Calculations on HfTiS4 in Pmn21 with DFT (PBEsol) yield a ΔE_f of -1.32 eV per atom.
Calculations on AlB₃PAs₃ in #6 with DFT (r2SCAN) yield a ΔE_f of -0.06 eV per atom.
With hybrid DFT (HSE06), we obtain for CuNbAl₂ in #123 (remark: doubtful: it includes the strain energy of another functional's geometry) a ΔE_f of -0.42 eV per atom.
Calculations on K₂TiRuF₆ in #225 with DFT (PBEsol) (remark: doubtful) yield a ΔE_f of -2.28 eV per atom.
With SCAN+rVV10, we obtain for GaAl₄P₂As₃ in #119 a ΔE_f of -0.58 eV per atom.
Calculations on BaSr₃Mg₂P₄ in #8 with MACE-MPA-0 (machine-learned potential) yield a ΔE_f of -0.99 eV per atom.
With DFT (LDA), we obtain for K₃VS₂Se₂ in #35 (remark: doubtful: it includes the strain energy of another functional's geometry) a ΔE_f of -1.01 eV per atom.
Calculations on CaAuZn₂Ge in #107 with vdW-DF-C09 yield a ΔE_f of -0.45 eV per atom.
With DFT (LDA), we obtain for In3AlAs2Bi2 in Fmm2 a ΔE_f of -0.08 eV per atom.
With DFT (PBEsol), we obtain for Bi₂In₂SO₅ in #1 a ΔE_f of -1.18 eV per atom.
With DFT (LDA), we obtain for MgAgCuIn in #216 a ΔE_f of -0.12 eV per atom.
With DFT (r2SCAN), we obtain for TlGaPAs in #160 a ΔE_f of -0.13 eV per atom.
Calculations on Zr₂NbC₂N in #139 with DFT (PBEsol) yield a ΔE_f of -1.06 eV per atom.
Calculations on BeAu₂ in #139 with PET-OMat-S (machine-learned potential) yield a ΔE_f of -0.17 eV per atom.
Calculations on Zn₃CdC₄N₈ in #166 with PET-OMAD-S (machine-learned potential) yield a ΔE_f of -0.04 eV per atom.
Calculations on LaCaAuAg in #216 with DFT (LDA) yield a ΔE_f of -0.57 eV per atom.
Calculations on pyrite-type MgO₂ with DFT (LDA) yield a ΔE_f of -2.05 eV per atom. In experiments on it, the formation enthalpy is -148.9 kcal/mol (298 K).
Calculations on Hf₄RhAg in #123 with MS0 yield a ΔE_f of -0.42 eV per atom.
With DFT (PBEsol), we obtain for Mn₃Sn in #225 (remark: not the ground state) a ΔE_f of 0.25 eV per atom.
Calculations on MgSb2F8 in C2/m with rVV10 yield a ΔE_f of -2.77 eV per atom.
Calculations on Ti₂Ru in #63 with optB88-vdW (remark: doubtful: it includes the strain energy of another functional's geometry) yield a ΔE_f of -0.55 eV per atom.
With SCAN, we obtain for TiRhAl₅ in #123 a ΔE_f of -0.65 eV per atom.
With DFT (PBEsol), we obtain for Zr2AgZn6 in P6/mmm a ΔE_f of -0.21 eV per atom.
Calculations on KNaCa₂F₂Br₄ in #38 with SevenNet-0 (machine-learned potential) yield a ΔE_f of -2.48 eV per atom.